{"compound": "InGaZnO4 quenched into the amorphous state at 270 K ps⁻¹", "system": "Ga atom (bonded to 5 O at 1.84 to 2.11 Å), melt-quench model no. 4, without defects", "method": "r²SCAN", "remark": "such values missed their lab check; a learned potential made the glass", "⁷¹Ga quadrupole coupling C_Q (eQV_zz/h) [MHz]": -19.1, "quadrupolar asymmetry": 0.88}